Computed values

At the r2SCAN+D3(BJ) level, a neutral In-on-Se antisite defect (site 2 of 2) in γ-indium(II) selenide (supercell of 28 atoms) shows a theoretical maximum gap around the Fermi energy of 0.430 eV and a theoretical E_LUMO − E_HOMO of 0.000 eV. When undoped InSe (γ, R3m) is measured, the band gap is 1.25 eV (single crystal, 298 K, PL peak energy, exfoliated multilayer flake about 20 nm thick, photoluminescence).